First-principles data

Ag4IClBr2 (I-4, tetragonal)
functional: WC
calculated smallest direct gap: 0.979 eV

ZrSnPtS6 (P3m1), +0.75% shear strain between [1-100] and [0001]
functional: r2SCAN+D3(BJ)
calculated smallest direct gap: 1.486 eV

Ag4SnBi (F-43m, cubic)
functional: r²SCAN
lattice parameter along the a axis: 7.982 Å
volumetric mass density: 9.916 g/cc
nearest-neighbor distance averaged over all atoms: 2.982 Å

In2GaAl2N5 (R3m, rhombohedral), +2% uniaxial strain along [1-100], other dimensions held
functional: GGA-PBEsol
remark: doubtful
ε∞ (isotropic average): 6.596
n∞ (orientational average): 2.568

HgGa2S2Se2 (C2, monoclinic), at 3 GPa
functional: r²SCAN
low-frequency dielectric constant: 11.4

K2Lu4TaNbO12 (Cm)
functional: r2SCAN+D3(BJ)
remark: doubtful: it includes the strain energy of another functional's geometry
heat of formation: -3.34 eV atom⁻¹

W5VN6 (P-6m2, hexagonal)
functional: MACE-MPA-0 (machine-learned potential)
bulk modulus B: 449 GPa

KCaScF6 (P-6)
functional: HSE
remark: doubtful
direction-averaged hole mass mh (harmonic mean): 5.941 mₑ

Cu2AlSi2 (P-3m1, trigonal)
functional: r²SCAN
D(E) averaged from about 0.2 eV below to about 0.2 eV above EF: 0.333 states/eV per atom

ScZrV2P2 (I4mm, tetragonal)
functional: GGA-PBEsol
minimum optical phonon frequency ω_min at the Γ point (imaginary modes negative): 174.9 cm^-1

Ca6SiGeO2 (Imm2, orthorhombic)
functional: HSE
volumetric mass density: 2.963 g/cc
nearest-neighbor distance averaged over all atoms: 2.512 Å
lattice parameter along the a axis: 6.655 Å
unit cell dimension b: 9.414 Å
c lattice constant: 6.677 Å
mean nearest-neighbour (NN) distance of silicon for a coordination number of 12: 3.334 Å

Ti2Sn3S7Se3 (P3m1, trigonal)
functional: DFT-LDA
remark: doubtful: it includes the strain energy of another functional's geometry
heat of formation: -0.76 eV atom⁻¹

Sc2NS (R3m, rhombohedral)
functional: GGA-PBEsol
V/N: 14.0 Å^3/atom

IrPd2NiGe2 (P-4m2, tetragonal)
functional: GGA-PBEsol
heat of formation: -0.42 eV atom⁻¹

InAg2Sb (R-3m, rhombohedral)
functional: GGA-PBEsol
elastic modulus C44: 7.00 GPa
shear modulus (VRH average): 7.02 GPa
aggregate Young's modulus Y (VRH): 20.38 GPa
νH: 0.452
polycrystalline longitudinal sound velocity: 3.057 km/s
polycrystalline shear wave velocity: 0.906 km/s

Pt2Cu3 (R-3m, rhombohedral), +1.2% biaxial strain in the (0001) plane
functional: GGA-PBEsol
D(E) averaged from about 0.2 eV below to about 0.2 eV above EF: 0.386 states/eV per atom
energy difference ΔE with respect to the unstrained lattice: 4.416 meV/atom
⟨σ∥⟩ (tension positive): 4.317 GPa